Simulation summary

RPBE//r2SCAN+rVV10 run on 4H-SiC(11-20) (rest of the surface covered with H), reaction SiCl3CH3(g) → SiCl2CH3* + Cl* (dissociative adsorption; SiCl2CH3 goes to the C atom and Cl to the Si atom) at two bonded surface atoms (bare Si and bare C), cell area 1.07 nm² (remark: r2SCAN+rVV10 missed its lab check on barriers) finished: forward barrier from the adsorbed state = 0.85 eV, transition-state energy relative to the separated reactants = 1.07 eV, reverse barrier = 0.94 eV, largest energy rise from any state to any later state along the reaction coordinate = 1.07 eV
PBE0-D3(BJ) on r2SCAN+rVV10 geometries run on a-Hf2Si2O5N2, reaction Si-O + HBr → Si-Br + H-O of one molecule with one Si-O bond, for one representative 1.67 Å Si–O bond, attacked Si coordinated by 2 O and 2 N, leaving O by 2 Si, Si–O–Si angle 129° (remark: barely checked against measurements; a learned potential made the glass; other bonds change too; probably about 0.2 eV too low, to judge by coupled cluster on molecules; the search is unsure in glasses with a metal; the highest of 2 saddles; includes the molecule's move from another atom, where it may react more easily) finished: activation energy relative to the molecule's lowest-energy state next to the bond = 0.11 eV
rev-vdW-DF2//r2SCAN+rVV10 run on hydroxylated α-phase Al2O3(0001) at 15.3 bridging OH per nm², reaction OH* + N2H4 → NHNH2* + H2O (surface group's replacement), cell area 1.37 nm² (remark: not checked against measurements; a higher saddle may lie on the way; the product isn't quite the equation's) finished: forward barrier from the adsorbed state = 2.82 eV, transition-state energy relative to the separated reactants = 2.15 eV, reverse activation energy relative to the adsorbed products = 0.28 eV
r2SCAN+rVV10 run on clean InAs(110), etch step (*As)(*AsCl)(*Cl)2InCl → the surface without it + InCl3(g) (InCl3 leaving; once the site has reacted with 3 Cl2), 1.57 nm² supercell (remark: not checked against measurements; the products lie above the transition state; the saddle covers only part of the step) finished: activation energy E_a = 0.56 eV, largest cumulative energy rise from any state to a later one on the reaction and desorption pathway = 1.59 eV
r2SCAN on r2SCAN+rVV10 geometries run on a-CaMgSi2O6, reaction Si-O + HF → Si-F + H-O of one molecule with one Si-O bond, averaged over 2 representative bonds (remark: barely checked against measurements; a learned potential made the glass; probably about 0.2 eV too low, to judge by coupled cluster on molecules; the search is unsure in glasses with a metal; many such bonds gave no path; the molecule may have easier ways to react; includes the molecule's move from another atom, where it may react more easily) finished: activation energy relative to the molecule's lowest-energy state next to the bond = 1.53 eV
rev-vdW-DF2//r2SCAN+rVV10 run on (101)-oriented alpha-cristobalite SiO2 with a silanol number of 4.9 OH/nm2 (all single silanols), reaction O-Si(SiCl3)Cl2* + tBuOH → O-Si(SiCl3)Cl(OtBu)* + HCl (co-reactant's ligand exchange; following O-H* + Si2Cl6 → O-Si(SiCl3)Cl2* + HCl; the grafted Si is bonded to one O of the surface; SiCl3 = trichlorosilyl), cell area 1.63 nm² (remark: r2SCAN+rVV10 missed its lab check on barriers; a higher saddle may lie on the way) finished: forward barrier from the adsorbed state = 0.67 eV, transition-state energy relative to the separated reactants = -0.15 eV, reverse activation energy relative to the adsorbed products = 0.63 eV, overall barrier E_b (biggest climb from any state to a downstream state, up to and including desorption) = 0.67 eV
r2SCAN+rVV10 run on H/Ge(001)-(2×1), reaction Cl(g) + H* → HCl(g) (abstraction by a radical) at a surface Ge atom, 2.56 nm² supercell (remark: this method missed its lab check on barriers; no saddle was found; the barrier from the intact adsorbed state is unknown; the path is probably at a poor site) finished: E_act, measured from the start of the reaction coordinate = 0.00 eV, max(E_j − E_i) over all states i and later states j of the reaction path, including the desorbed state = 0.24 eV
HSE06-D3(BJ)//r2SCAN+rVV10 run on otherwise clean Si(001)-(2×1) with rebonded SB step edges, reaction Cl* + H* → HCl(g) (recombinative desorption) at the two atoms of the upper terrace's last dimer (Ge-Cl and Ge-H), 4.73 nm² supercell (remark: r2SCAN+rVV10 missed its lab check on barriers; a structure isn't fully relaxed; the saddle may be that of another motion; the steps were kept buckled, though a level form with spins is lower in some methods) finished: reaction barrier = 1.81 eV, reverse activation energy from the adsorbed products = 0.09 eV, max(E_j − E_i) over all states i and later states j of the reaction path, including the desorbed state = 1.89 eV
HSE06-D3(BJ)//r2SCAN+rVV10 with a ωB97M-V cluster correction run on hydrogen-terminated germanium (111) with one Ge-H bond per top-layer atom, etch step (*Ge)SiH3 → *GeH + SiH2(g) (SiH2 leaving), cell area 1.25 nm² (remark: r2SCAN+rVV10 missed its lab check on barriers; a lower path may exist; no saddle was found) finished: activation barrier = 2.90 eV
HSE06-D3(BJ)//r2SCAN+rVV10 run on otherwise clean Ge(001)-(2×1) surface, reaction Br* + H* → HBr(g) (recombinative desorption) at facing atoms of two dimer rows (Ge-Br and Sn-H), 2.56 nm² supercell (remark: r2SCAN+rVV10 missed its lab check on barriers) finished: reaction barrier = 0.97 eV, reverse activation energy from the adsorbed products = 0.04 eV, max(E_j − E_i) over all states i and later states j of the reaction path, including the desorbed state = 1.42 eV
r2SCAN+rVV10 run on ScF3(100) at its fivefold site, ligand transfer F* + TiCl4 → Cl* + TiFCl3, which hands Cl to a top Sc atom (originally bonded to 5 F; already with 2 Cl in place of as many F), 1.62 nm² cell (remark: this method missed its lab check on barriers; a higher saddle may lie on the way; a lower path may exist; other bonds change too; the saddle covers only part of the step) finished: activation energy E_a, referenced to the adsorbed state = 0.35 eV, transition-state energy relative to the separated reactants = -0.90 eV, reverse activation energy from the adsorbed products = 0.00 eV, largest cumulative energy rise from any state to a later one on the reaction and desorption pathway = 0.95 eV
RPBE//r2SCAN+rVV10 run on β-Si3N4(0001) with NH2 at 6.0 × 10¹⁴ cm⁻² and NH at 6.0 × 10¹⁴ cm⁻², reaction N-H* + SiH2Me2 → N-SiHMe2* + H2 (first ligand exchange), cell area 1.50 nm² (remark: r2SCAN+rVV10 missed its lab check on barriers) finished: forward barrier from the adsorbed state = 1.88 eV, transition-state energy relative to the separated reactants = 2.06 eV, reverse activation energy relative to the adsorbed products = 2.08 eV, overall barrier E_b (biggest climb from any state to a downstream state, up to and including desorption) = 2.06 eV
ωB97M-V//r2SCAN+rVV10 run on otherwise bare InN(11-20), reaction H* + H* → H2(g) (recombinative desorption) at two bonded surface atoms (In-H and N-H), 1.40 nm² supercell (remark: r2SCAN+rVV10 missed its lab check on barriers) finished: reaction barrier = 2.37 eV, reverse activation energy from the adsorbed products = 0.96 eV
HSE06-D3(BJ)//r2SCAN+rVV10 run on amorphous AlOF, ligand transfer F* + AlH(CH3)2 → H* + AlF(CH3)2, which hands H to a top Al atom (originally bonded to 4 F and 2 O), 1.39 nm² supercell (remark: r2SCAN+rVV10 missed its lab check on barriers; a higher saddle may lie on the way; a lower path may exist; one site of one small amorphous model; the barrier may be largely the molecule's release from another site; the saddle may be that of another motion; the starting site has a lower form) finished: activation energy E_a, referenced to the adsorbed state = 1.71 eV, transition-state energy relative to the separated reactants = -0.30 eV, reverse activation energy from the adsorbed products = 1.39 eV
r2SCAN+rVV10 run on otherwise H-saturated Ge(001)(2×1), reaction SiH2Cl2(g) → SiH2Cl* + Cl* (dissociative adsorption; SiH2Cl goes to the Ge atom and Cl to the B atom) at the two atoms of one dimer (bare Ge and bare B), 2.56 nm² supercell (remark: this method missed its lab check on barriers) finished: E_a (relative to the adsorbed state) = 0.46 eV, transition-state energy relative to the separated reactants = 0.09 eV, overall barrier height, largest energy difference between any state and a later, higher one = 0.46 eV
r2SCAN on r2SCAN+rVV10 geometries run on a-Ta3N5, reaction Ta-N + CH3OH → Ta-OCH3 + H-N of one molecule with one Ta-N bond, one bond chosen for a low-lying TS, d(Ta–N) = 1.98 Å, ∠Ta–N–Ta = 95° and 159° from this bond, 5 N on the attacked Ta, 3 Ta on the leaving N (remark: barely checked against measurements; a learned potential made the glass; other bonds change too; probably about 0.2 eV too low, to judge by coupled cluster on molecules; the search is unsure in glasses with a metal; includes the molecule's move from another atom, where it may react more easily; the attacked bond doesn't fully break) finished: activation energy relative to the molecule's lowest-energy state next to the bond = 0.52 eV
rev-vdW-DF2 on r2SCAN+rVV10 geometries run on amorphous GeSe, reaction Ge-Ge + NH3 → Ge-NH2 + H-Ge of one molecule with one Ge-Ge bond, at one 2.6 Å bond picked as typical, with the attacked Ge bonded to 3 Se and 1 Ge, and the leaving Ge to 2 Se and 1 Ge at angles of 94° and 103° to the bond (remark: barely checked against measurements; a learned potential made the glass; other bonds change too; probably about 0.2 eV too low, to judge by coupled cluster on molecules; includes the molecule's move from another atom, where it may react more easily; the attacked bond doesn't fully break) finished: activation energy relative to the molecule's lowest-energy state next to the bond = 1.96 eV
HSE06-D3(BJ)//r2SCAN+rVV10 run on pristine rutile TiO2(110), etch step NF3(g) → 2 F (each on 1 Ti) + NF (on 1 O), with the surface's Ti-O parted (NF3 breaking its N-F bond), 1.15 nm² supercell (remark: not checked against measurements; sensitive to the slab's thickness) finished: activation energy E_a, referenced to the adsorbed state = 1.01 eV, transition-state energy relative to the separated reactants = 0.62 eV, reverse barrier = 4.29 eV, maximum energy climb along the reaction path, from any state to a later one = 1.01 eV
rev-vdW-DF2//r2SCAN+rVV10 run on HfF4(100) carrying one additional HfF4 formula unit, ligand transfer F* + Hacac → acac* + HF, which hands acac to the added Hf atom (originally bonded to 6 F), 1.52 nm² supercell (remark: r2SCAN+rVV10 missed its lab check on barriers; a higher saddle may lie on the way; a lower path may exist) finished: activation energy E_a, referenced to the adsorbed state = 1.58 eV, transition-state energy relative to the separated reactants = -0.10 eV, E_TS − E_intermediate for the reverse step = 1.31 eV
r2SCAN+rVV10 run on clean AlAs(110) surface, reaction Te(C2H5)2(g) → TeC2H5* + C2H5* (dissociative adsorption; TeC2H5 goes to the As atom and C2H5 to the Al atom) at two bonded surface atoms (bare Al and bare As), cell area 1.36 nm² (remark: this method missed its lab check on barriers) finished: forward barrier from the adsorbed state = 1.63 eV, transition-state energy relative to the separated reactants = 0.07 eV, reverse barrier = 1.67 eV
r2SCAN+rVV10 run on clean GaP(110) surface, reaction Zn(C2H5)2(g) → ZnC2H5* + C2H5* (dissociative adsorption; ZnC2H5 goes to the P atom and C2H5 to the Ga atom) at two bonded surface atoms (bare Ga and bare P), cell area 1.25 nm² (remark: this method missed its lab check on barriers; no saddle was found; the barrier from the intact adsorbed state is unknown) finished: E_TS − E_IS (activation barrier from the start of the path) = 0.00 eV
r2SCAN+rVV10 run on H/Si(100)-(2×1) with H-Si-Si-H dimers, etch step H(g) → H (on the site's neighbour Si), with none of the surface's bonds parted, though Si-Si is stretched to 2.9 Å (the first reaction of H• near the C-Si back bond of (*Si)2(*SiH)CH; C in place of the reacting Si atom), cell area 1.18 nm² (remark: this method missed its lab check on barriers; another bond may react more easily; no saddle was found; semilocal DFT tends to lower or remove radicals' barriers) finished: activation energy barrier with the start of the path taken as zero = 0.00 eV
r2SCAN+rVV10 run on otherwise bare Al0.5Ga0.5N(10-10), reaction CH3* + H* → CH4(g) (recombinative desorption) at two bonded surface atoms (Ga-CH3 and N-H), 1.27 nm² supercell (remark: this method missed its lab check on barriers; one random arrangement of the alloy) finished: reaction barrier = 2.36 eV, reverse activation energy from the adsorbed products = 1.01 eV
RPBE//r2SCAN+rVV10 run on La2O3(0001) (hexagonal, bare surface), ligand transfer O* + SF4 → O-SF3* + F*, which hands F to a top La atom (originally bonded to 6 O), 1.20 nm² supercell (remark: not checked against measurements) finished: activation energy E_a, referenced to the adsorbed state = 0.01 eV, transition-state energy relative to the separated reactants = -0.38 eV, reverse barrier = 0.45 eV
rev-vdW-DF2//r2SCAN+rVV10 run on clean zincblende ZnS(110), etch step CF3I(g) → CF3 (on 1 S) + I (on 1 Zn) (CF3I breaking its C-I bond), 1.22 nm² supercell (remark: not checked against measurements) finished: activation energy E_a, referenced to the adsorbed state = 1.79 eV, transition-state energy relative to the separated reactants = 1.30 eV, reverse barrier = 2.12 eV, maximum energy climb along the reaction path, from any state to a later one = 1.79 eV
r2SCAN on r2SCAN+rVV10 geometries run on a-WO3, reaction W-O + HF → W-F + H-O of one molecule with one W-O bond, bond with the minimum transition-state energy among those sampled (remark: barely checked against measurements; a learned potential made the glass; its cells are open ones, with large voids; probably about 0.2 eV too low, to judge by coupled cluster on molecules; the search is unsure in glasses with a metal; the molecule may have easier ways to react; the attacked bond doesn't fully break; a higher saddle may lie on the way) finished: activation energy relative to the molecule's lowest-energy state next to the bond = 0.06 eV
r2SCAN+rVV10 run on a-In2O3, reaction In-O + NH3 → In-NH2 + H-O of one molecule with one In-O bond, one typical site: 2.15 Å bond, attacked In with 5 O neighbors, leaving O with 4 In neighbors, angles to the bond 99°, 102° and 107° (remark: barely checked against measurements; a learned potential made the glass; other bonds change too; probably about 0.2 eV too low, to judge by coupled cluster on molecules; the search is unsure in glasses with a metal; includes the molecule's move from another atom, where it may react more easily; next to no barrier is left with zero-point energy; the attacked bond doesn't fully break) finished: activation energy relative to the molecule's lowest-energy state next to the bond = 0.02 eV
HSE06-D3(BJ)//r2SCAN+rVV10 run on (10-10)-oriented GaN functionalized with a single NH2 at every surface Ga site and a single H at every surface N site, reaction N-H* + AlMe3 → N-AlMe2* + CH4 (first ligand exchange), cell area 0.99 nm² (remark: r2SCAN+rVV10 missed its lab check on barriers) finished: forward barrier from the adsorbed state = 1.22 eV, transition-state energy relative to the separated reactants = -0.40 eV, reverse activation energy relative to the adsorbed products = 1.92 eV
HSE06-D3(BJ)//r2SCAN+rVV10 run on β-ZrF4(100) with one added ZrF4 unit, ligand transfer F* + SOCl2 → Cl* + SOFCl, which hands Cl to the added Zr atom (originally bonded to 6 F), 1.54 nm² cell (remark: r2SCAN+rVV10 missed its lab check on barriers; a higher saddle may lie on the way; the barrier may be largely the molecule's release from another site) finished: activation energy E_a, referenced to the adsorbed state = 1.39 eV, transition-state energy relative to the separated reactants = 0.42 eV, reverse activation energy from the adsorbed products = 0.58 eV, largest cumulative energy rise from any state to a later one on the reaction and desorption pathway = 1.39 eV
rev-vdW-DF2//r2SCAN+rVV10 run on uncovered Pt(111) surface, reaction F* + SiF3* → SiF4 (ligand's removal by a reducing agent's fragment; following SiF4 → SiF3* + F*; the grafted Si is bonded to one Pt of the surface), 1.07 nm² supercell (remark: not checked against measurements; its electronic state is in doubt) finished: reaction barrier = 0.11 eV, reverse activation energy from the adsorbed products = 0.10 eV
rev-vdW-DF2//r2SCAN+rVV10 run on bare monoclinic ZrO2(-111), etch step *OH + *OH → *O + H2O(g) (H2O forming from OH and a neighbouring OH; once the site has reacted with 2 HCl), 1.33 nm² cell (remark: not checked against measurements; the initial surface may have a lower form) finished: activation energy E_a = 1.45 eV, reverse activation energy from the adsorbed products = 0.71 eV
r2SCAN+rVV10 run on amorphous Si40O70 (SiOₓ, x = 1.75), reaction Si-Si + HCl → Si-Cl + H-Si of one molecule with one Si-Si bond, bond with the minimum transition-state energy among those sampled (remark: barely checked against measurements; the glass is a bond-switching model; probably about 0.2 eV too low, to judge by coupled cluster on molecules) finished: activation energy relative to the molecule's lowest-energy state next to the bond = 1.41 eV